DFT results

dissociation of adsorbed BH<sub>3</sub> into adsorbed BH<sub>2</sub> and H on (CH<sub>3</sub>)<sub>3</sub>CN-precovered Mo(110) (1.7 (CH<sub>3</sub>)<sub>3</sub>CN per nm²), 1.75 nm² surface supercell by harmonic transition-state theory on rev-vdW-DF2 (remark: this method missed its lab check on clean surfaces' barriers; any barrier to entering the layer is left out) -> decadic logarithm of the reactive sticking coefficient at 300 °C in the absence of blocking by the layer 0.0
the reaction HCOOH* → HCO* + OH* on Ru(0001) precovered with 1.3 (EtCp) per nm², 1.59 nm² cell by harmonic transition-state theory on r2SCAN+rVV10//rev-vdW-DF2 (remark: the same calculation in rev-vdW-DF2 missed its lab check on clean surfaces' barriers; any barrier to entering the layer is left out) -> decadic logarithm of the reactive sticking coefficient at 300 °C in the absence of blocking by the layer 0.0